Simulation summary

Within r²SCAN+rVV10, Fm-3m ScSe(100) on Pnma Sb2Se3(100) (remark: this method failed a lab check: work of separation) is found to have a work of separation (WoS) of 0.855 J/m^2.